Computed values

SCAN gives RuSi2 (space group No. 225) a formation energy per atom of -0.26 eV atom⁻¹. Measurements on RuSi2 (phase not stated) find a formation enthalpy of -16 kcal/mol (298 K).

PET-OMAD-S (machine-learned potential) gives Mo3S2Se2Te2 (space group P3m1) (remark: doubtful: it includes the strain energy of another functional's geometry) a formation energy per atom of -0.42 eV atom⁻¹.

r2SCAN meta-GGA predicts that In2Au3AgCa2 (space group No. 115) has a formation energy per atom of -0.56 eV atom⁻¹.

rSCAN gives Pt5ScSi (space group No. 123) (remark: doubtful: it includes the strain energy of another functional's geometry) a formation energy per atom of -0.99 eV atom⁻¹.

PET-OMAD-S (machine-learned potential) predicts that Y4Cu3Ir (space group Im-3m) has a formation energy per atom of -0.39 eV atom⁻¹.

DFT (PBEsol) gives YRb2H5 (space group No. 107) a formation energy per atom of -0.12 eV atom⁻¹.

DFT (PBEsol) gives Pt3V2 (space group No. 139) a formation energy per atom of -0.57 eV atom⁻¹.

r2SCAN meta-GGA gives Ba3SrPd4Ag2 (space group C2) a formation energy per atom of -0.52 eV atom⁻¹.

DFT (PBEsol) gives PtSrBaO3 (space group No. 12) a formation energy per atom of -2.08 eV atom⁻¹.

PET-MAD-S 1.6 (machine-learned potential) gives InNaTe2 (space group No. 115) a formation energy per atom of -0.75 eV atom⁻¹.

MS2 predicts that ordered In0.2Al0.8P0.2As0.8 (space group No. 160) has a formation energy per atom of -0.53 eV atom⁻¹.

r2SCAN meta-GGA predicts that ordered NaMg0.5Zn0.5As (space group No. 115) has a formation energy per atom of -0.68 eV atom⁻¹.

r2SCAN meta-GGA predicts that AlNi2Mo (space group No. 123) has a formation energy per atom of -0.31 eV atom⁻¹.

r2SCAN meta-GGA predicts that Pb3HgS2Te2 (space group No. 8) has a formation energy per atom of -0.37 eV atom⁻¹.

r²SCAN+rVV10 predicts that In2Cu (space group No. 123) has a formation energy per atom of 0.04 eV atom⁻¹.

HSE06 hybrid DFT gives TeO3 (space group P6322) (remark: doubtful: it includes the strain energy of another functional's geometry) a formation energy per atom of -0.77 eV atom⁻¹. Experiment gives TeO3 (R-3c) a formation enthalpy of -348 kJ/mol (298 K).

r2SCAN meta-GGA gives In3BN2P2 (space group No. 115) a formation energy per atom of -0.05 eV atom⁻¹.

HSE06 hybrid DFT predicts that Mg2PbH6 (space group No. 123) has a formation energy per atom of 0.08 eV atom⁻¹.

DFT (PBEsol) gives In4Sc3Si2 (space group No. 189) a formation energy per atom of -0.31 eV atom⁻¹.

DFT-LDA gives ordered Cd0.75Zn0.25Pt (space group No. 139) (remark: doubtful: it includes the strain energy of another functional's geometry) a formation energy per atom of -0.35 eV atom⁻¹.

PET-OMat-S (machine-learned potential) predicts that YCsS2 (space group No. 166) has a formation energy per atom of -1.86 eV atom⁻¹.

SevenNet-l3i5 (machine-learned potential) predicts that TlBiF4 (space group P4/mmm) has a formation energy per atom of -2.25 eV atom⁻¹.

r²SCAN+SOC gives InGeGaTe3 (space group No. 107) a formation energy per atom of -0.19 eV atom⁻¹.

DFT (PBEsol) predicts that VNbTa4C3 (space group No. 156) has a formation energy per atom of -0.60 eV atom⁻¹.